Computed values

r2SCAN+rVV10 gives triclinic Ag4Hg3Sn2Se9 (1 0 -1) (P1) an E_surf of 0.34 J/m^2.